Calculated properties

## CoNiGeSi (010) (Pmc2_1), 17.3 Å thick film
PBE results
remark: doubtful: it includes the strain energy of another functional's geometry
surface energy per unit area: 2.3 J/m2

## ordered TiSi0.5Ge1.5 (100) (C2), 6.4 Å thick film
PBE results
surface energy per unit area: 1.5 J/m2

## cristobalite-type GeO2 (100) (P4_12_12), 9.9 Å thick film
PBEsol results
surface energy per unit area: 0.5 J/m2

## PbCdSSe (11-20) (P3m1), 8.1 Å thick film
r2SCAN results
surface energy per unit area: 0.3 J/m2

## L10 NiPd (110), 5.8 Å thick film
EAM (force field) results
surface energy per unit area: 1.6 J/m2

## NbN (110) (I4_1md), 13.4 Å thick film
r2SCAN results
surface energy per unit area: 2.9 J/m2

## B2NP (11-20) (R3m), 8.7 Å thick film
PBE results
remark: doubtful: it includes the strain energy of another functional's geometry
surface energy per unit area: 0.4 J/m2

## B19 Mg0.5Cd0.5 (110), 8.2 Å thick film
LDA results
remark: doubtful: it includes the strain energy of another functional's geometry
surface energy per unit area: 0.7 J/m2

## ordered In0.5Ga0.5 (110) (Pm-3m), 15.0 Å thick film
LDA results
remark: doubtful: it includes the strain energy of another functional's geometry
surface energy per unit area: 0.5 J/m2

## OsSb2 (100) (Pnnm), 11.9 Å thick film
r2SCAN results
surface energy per unit area: 2.0 J/m2

## hcp Mn (0001), 8.0 Å thick film
PBE results
remark: doubtful
surface energy per unit area: 2.6 J/m2

## cuprite-type Ag2O (111), 5.4 Å thick film
MACE-MPA-0+D3(BJ) (machine-learned potential) results
surface energy per unit area: 0.8 J/m2

## TiVSi4 (001) (P2/c), 11.5 Å thick film
MACE-MPA-0 (machine-learned potential) results
surface energy per unit area: 2.0 J/m2

## HfTa2C3 (010) (Immm), 4.5 Å thick film
PET-OMAD-S (machine-learned potential) results
surface energy per unit area: 1.8 J/m2

## CsTlI2 (10-10) (P-3m1), 9.0 Å thick film
PBEsol results
remark: doubtful: it includes the strain energy of another functional's geometry
surface energy per unit area: 0.1 J/m2

## Ge5Si2C (11-20) (P3m1), 5.6 Å thick film
PBEsol results
remark: doubtful: the cells may differ in a second way, such as a distortion that only some of them made, so their differences needn't come from the stated change
surface energy per unit area: 0.6 J/m2

## ordered Hg0.5Zn0.5S0.5Se0.5 (11-20) (P3m1), 8.1 Å thick film
SevenNet-l3i5 (machine-learned potential) results
surface energy per unit area: 0.2 J/m2

## B1 ScN (001), 4.5 Å thick film
LDA results
remark: doubtful: it includes the strain energy of another functional's geometry
surface energy per unit area: 1.5 J/m2

## TiNiSi2 (001) (Pmmn), 14.5 Å thick film
PBEsol results
surface energy per unit area: 1.4 J/m2

## ScVSi4 (110) (F222), 4.2 Å thick film
MACE-MPA-0 (machine-learned potential) results
surface energy per unit area: 1.3 J/m2

## TaPbSe2 (11-20) (P-6m2), 5.1 Å thick film
PW91 results
remark: doubtful: it includes the strain energy of another functional's geometry
surface energy per unit area: 0.8 J/m2

## Sc2TiSiO7 (Cm), (010) surface, 4.4 Å film
MACE-MPA-0 (machine-learned potential) results
surface energy per unit area: 1.4 J/m2

## Pt3NiSi4 (010) (P2_1/m), 5.3 Å thick film
PBEsol results
surface energy per unit area: 1.8 J/m2

## ordered In0.5Al0.5As0.5Sb0.5 (11-20) (R3m), 8.6 Å thick film
LDA results
remark: doubtful: it includes the strain energy of another functional's geometry
surface energy per unit area: 0.5 J/m2

## Mg2ZnO3 (100) (P2_1/m), 10.2 Å thick film
PBE+U results
remark: doubtful: it includes the strain energy of another functional's geometry
surface energy per unit area: 2.6 J/m2

## rock-salt YbS (001) (Fm-3m), 8.5 Å thick film
PBE results
surface energy per unit area: 0.6 J/m2

## orthorhombic CoTe2 (Pnnm), (001) surface, 3.9 Å film
MACE-MPA-0 (machine-learned potential) results
surface energy per unit area: 0.4 J/m2

## wurtzite-derived ZnSiN2 (010), 9.4 Å thick film
LDA results
remark: doubtful: it includes the strain energy of another functional's geometry
surface energy per unit area: 2.6 J/m2

## rock-salt InAs (Fm-3m), (001) surface, 8.6 Å film
PBE results
surface energy per unit area: 0.3 J/m2
observed: InAs (F-43m): surface energy = 0.43 J/m² (single crystal, (110) face, indentation)

## Na2CuO2 (010) (Immm), 9.1 Å thick film
r2SCAN results
remark: doubtful: it includes the strain energy of another functional's geometry
surface energy per unit area: 0.7 J/m2

## pyrite-type PdSe2 (001), 12.7 Å thick film
MACE-MPA-0 (machine-learned potential) results
surface energy per unit area: 0.2 J/m2

## FeCo2Pt (Pmmm), (110) surface, 6.3 Å film
PBE results
remark: doubtful: it includes the strain energy of another functional's geometry
surface energy per unit area: 2.1 J/m2